We ran r2SCAN on Pt₂CuGe₄ (space group R3̄m) and found that its DOS(EF) (with SOC) is 0.35 per eV per atom. When Rh₂HfSn (space group Fm3̄m) is calculated with r2SCAN, the volume is 16.8 Å³ per atom. We ran r²SCAN+U on AgMo₃O₆(PO₄)₂ (space group P2₁/m) and found that its hole effective mass along the b axis is 2.0 m_0, its hole effective mass mh* at 6° from the (100) normal is 18 m_0 and its effective mass of holes at 6° to the c-axis is 29 m_0. We ran r2SCAN on Sr2Ag2Au4Al (space group I4/mmm) and found that its heat of formation is -0.51 eV/atom. When K2Na2LiReO6 (space group C2/m) is calculated with r2SCAN, the calculated minimum vertical band gap in the presence of SOC is 2.48 eV. When BaPt (space group Cmcm) is calculated with r2SCAN, the heat of formation is -0.84 eV/atom. When Zn₂AlTe₄ (space group P4̄2m) is calculated with r²SCAN+rVV10, the tellurium 5p band centre (filled states only, Fermi level at zero) is -2.13 eV. When Pd2AuGa (space group P4/mmm) is calculated with r2SCAN, the average QTAIM atomic volume of Pd is 15.8 Å3, the average QTAIM atomic volume of Au is 18.3 Å3 and the average QTAIM atomic volume of Ga is 11.1 Å3. We ran r2SCAN on BaRu₂Al₉ (space group P6/mmm) (remark: metallic, and in good metals electrons carry most of the heat) and found that its ratio of bulk to shear moduli (K/G) is 1.98, its longitudinal wave speed cL is 5.81 km/s, its transverse speed of sound is 3.19 km/s, its average speed of sound is 3.56 km/s, its characteristic Debye temperature Θ is 395 K and its minimum lattice thermal conductivity is 0.94 W/m-K. We ran r²SCAN+rVV10 on Tl3RhO3 (space group P21/m) and found that its EFG Vzz (Rh) is -5.20 ×10²¹ V/m² and its ηQ(Rh) is 0.13. We ran HSE06 on BiSnSe (space group R3m) and found that its calculated Eg is 0.00 eV. When Sr₃Ag₄Si₂ (space group C2/m) is calculated with r2SCAN, the real part of the dielectric function at 633 nm is -8.3 and the dielectric loss factor ε″ at 633 nm wavelength is 17.